When PdPt10In6 in C2/m is calculated with DFT-r2SCAN, the intraband plasma frequency is 4.39 eV, the root-mean-square Fermi velocity is 6.33 ×10⁵ m/s, the ρ<sub>0λ</sub> product is 17.7 ×10⁻¹⁶ Ω m², the minimum plasma frequency is 3.26 eV, the maximum plasma energy ħω_p is 5.04 eV and the ρλ along the most favorable axis is 14.8 ×10⁻¹⁶ Ω m². We ran r²SCAN+rVV10 shifted to the HSE06 gap on CaZnAsBr in R-3m and found that its ordinary refractive index at 589 nm is 2.91 and its refractive index for 589 nm light polarised parallel to the c-axis is 2.64. When TiTaPd<sub>4</sub> in No. 123 is calculated with DFT-r2SCAN, the average Bader charge of Ti is 1.56 e, the average Bader charge of Ta is 1.58 e and the average Bader charge of Pd is -0.79 e. We ran DFT-r2SCAN on AgAlS2 in R-3m and found that its C<sub>11</sub> is 122 GPa, its C<sub>12</sub> is 35.8 GPa, its C<sub>13</sub> is 37.5 GPa, its C<sub>33</sub> is 280 GPa, its C<sub>44</sub> is 3.9 GPa and its C<sub>14</sub> is 5.5 GPa.